{"compound": "delafossite PtCoO₂(112̄0)", "system": "7.1 Å slab", "method": "DFT (PBE)", "surface energy [J/m²]": 1.51}
{"compound": "rutile VO₂(001)", "space_group": "P4₂/mnm", "system": "5.6 Å slab", "method": "DFT (PBEsol)", "surface energy [J/m²]": 1.25}
{"compound": "rhombohedral Cd₂PCl(112̄0)", "space_group": "R3m", "system": "6.5 Å slab", "method": "SevenNet-l3i5 (machine-learned potential)", "surface energy [J/m²]": 0.24}
{"compound": "L12 TaCo₃(111)", "system": "4.1 Å slab", "method": "DFT (PBEsol)", "surface energy [J/m²]": 2.98}
{"compound": "orthorhombic intermetallic Rh₂CdPb₃(110)", "space_group": "Fmm2", "system": "10.0 Å slab", "method": "MACE-MPA-0 (machine-learned potential)", "surface energy [J/m²]": 0.65}
{"compound": "alpha-Ti(112̄0)", "system": "7.2 Å slab", "expt.": "Ti (P63/mmc): mean surface energy 1.7 J/m²", "method": "DFT-LDA", "surface energy [J/m²]": 2.36}
{"compound": "VSiC2", "space_group": "P3m1", "system": "(11-20) surface, 7.8 Å film", "method": "DFT (PBEsol)", "surface energy [J/m²]": 2.43}
{"compound": "Cs2TiCl3Br3", "space_group": "R3m", "system": "(11-20) surface, 3.7 Å film", "method": "PET-OMat-S (machine-learned potential)", "surface energy [J/m²]": 0.08}
{"compound": "rhombohedral yttrium aluminum nitride YAlN₂(112̄0)", "space_group": "R3̄m", "system": "6.4 Å slab", "method": "PET-MAD-S 1.6+D3(BJ) (machine-learned potential)", "surface energy [J/m²]": 1.94}
{"compound": "α-Fe(110)", "system": "7.9 Å slab", "expt.": "Fe (δ, Im-3m): mean surface energy 2.22 J/m² (high temperature, printed temperature unit doubtful)", "method": "PET-OMat-S (machine-learned potential)", "surface energy [J/m²]": 2.58}
{"compound": "orthorhombic titanium tantalum silicide TiTaSi₄(010)", "space_group": "Amm2", "system": "5.3 Å slab", "method": "PET-OMat-S (machine-learned potential)", "surface energy [J/m²]": 1.92}
{"compound": "scheelite HfGeO₄(001)", "system": "10.6 Å slab", "method": "revPBE", "remark": "doubtful: it includes the strain energy of another functional's geometry", "surface energy [J/m²]": 0.80}
{"compound": "orthorhombic intermetallic NiFe(001)", "space_group": "Pmma", "system": "12.9 Å slab", "method": "MACE-MPA-0 (machine-learned potential)", "surface energy [J/m²]": 2.38}
{"compound": "cubic In(111)", "space_group": "Im3̄m", "system": "18.7 Å slab", "expt.": "In (I4/mmm): mean surface energy 0.63 J/m² (generally measured just below melting point)", "method": "PBE+D3(BJ)", "remark": "doubtful: it includes the strain energy of another functional's geometry", "surface energy [J/m²]": 0.50}
{"compound": "CdHgAsI", "space_group": "R3m", "system": "(11-20) surface, 8.9 Å film", "method": "vdW-DF-cx", "remark": "doubtful: it includes the strain energy of another functional's geometry", "surface energy [J/m²]": 0.29}
{"compound": "tetragonal BaO₂(110)", "space_group": "I4/mmm", "system": "8.0 Å slab", "method": "PET-MAD-S 1.6+D3(BJ) (machine-learned potential)", "surface energy [J/m²]": 0.64}
{"compound": "hexagonal tantalum nitride TaN(101̄0)", "space_group": "P6̄2m", "system": "15.1 Å slab", "method": "r2SCAN meta-GGA", "remark": "doubtful: it includes the strain energy of another functional's geometry", "surface energy [J/m²]": 3.54}
{"compound": "trigonal intermetallic Cu₂Al₃(0001)", "space_group": "P3̄m1", "system": "15.0 Å slab", "method": "DFT-LDA", "remark": "doubtful: it includes the strain energy of another functional's geometry", "surface energy [J/m²]": 1.40}
{"compound": "chalcopyrite MgSiAs2", "space_group": "I-42d", "system": "(110) surface, 10.5 Å film", "method": "revPBE+D3(BJ)", "remark": "doubtful: it includes the strain energy of another functional's geometry", "surface energy [J/m²]": 1.00}
{"compound": "hexagonal FeGe", "space_group": "P6/mmm", "system": "(10-10) surface, 14.3 Å film", "method": "DFT (PBE)", "surface energy [J/m²]": 1.44}
{"compound": "trigonal lithium indium telluride LiInTe₂(112̄0)", "space_group": "P3m1", "system": "11.3 Å slab", "method": "DFT (PBEsol)", "surface energy [J/m²]": 0.24}
{"compound": "rhombohedral Zn₅SSe₄(112̄0)", "space_group": "R3m", "system": "8.0 Å slab", "method": "Stillinger-Weber (force field)", "surface energy [J/m²]": 0.98}
{"compound": "rock-salt ZnO(001)", "space_group": "Fm3̄m", "system": "12.8 Å slab", "method": "DFT (PBEsol)", "surface energy [J/m²]": 0.76}
{"compound": "orthorhombic IrSbS(110)", "space_group": "Pmn2₁", "system": "12.1 Å slab", "method": "PET-OMat-S (machine-learned potential)", "surface energy [J/m²]": 0.91}